DFT results

* BiSb2O6 (space group C2/c): r²SCAN D_calc 7.76 g/cm3, energy above the convex hull of competing phases 6 meV atom⁻¹, atomization energy per atom 4.22 eV per atom
* F8NbNi (space group P2/c): r2SCAN+rVV10 D_calc 3.98 g/cm3, energy above the convex hull of competing phases 38 meV atom⁻¹, atomization energy per atom 4.65 eV per atom